According to OFR2, monoclinic Ta<sub>2</sub>Se [C2/m] (remark: doubtful: it includes the strain energy of another functional's geometry) has a formation energy per atom of -0.46 eV/atom.
According to HISS+SOC, tetragonal Ba<sub>2</sub>Pt<sub>3</sub>CuSn<sub>4</sub> [P-4m2] (uniaxially strained by +1.5% along [001]) has a D(E) averaged from about 0.2 eV below to about 0.2 eV above E<sub>F</sub> of 0.405 states/eV per atom.
At the SCAN level, rhombohedral Ca<sub>3</sub>BiO<sub>6</sub> [R-3] (cell parameters taken from Sr<sub>3</sub>BiO<sub>6</sub>) shows a D(E) averaged from about 0.2 eV below to about 0.2 eV above E<sub>F</sub> of 1.472 states/eV per atom.
According to HSE06, FeCu7 [Fm-3m] (remark: not the ground state) has a formation energy per atom of 0.13 eV/atom.
At the r2SCAN level, rhombohedral ordered AlAs<sub>0.75</sub>Sb<sub>0.25</sub> [R3m] (uniaxially strained by -1% along [0001]) shows a volume of 24.3 Å³/atom.
At the PBEsol level, tetragonal NpSn<sub>3</sub> [P4/mmm] (+0.5% (100) biaxial strain) shows a unit-cell parameter c of 4.557 angstrom, a crystallographic density D<sub>x</sub> of 10.28 g/cc, a mean NN distance of 3.224 angstrom, a shortest Np–X distance (X in the first shell) of 3.224 angstrom, a maximum distance from Np to its first-shell neighbors of 3.242 angstrom and an ε<sub>⊥</sub> (normal to the (100) plane) of -0.508 %.
At the r2SCAN level, tetragonal V<sub>3</sub>Pt<sub>5</sub> [P4/mmm] shows a K<sub>0</sub> of 256 GPa.
According to PBEsol, trigonal Hg<sub>5</sub>ZnSTe<sub>5</sub> [P3m1] has a C<sub>44</sub> of 12.34 GPa, a VRH Poisson's ratio of 0.354, a polycrystalline P-wave velocity of 2.895 km/s, an isotropic aggregate V<sub>S</sub> of 1.378 km/s and an elastic-constant Debye temperature T<sub>D</sub> of 145.6 K.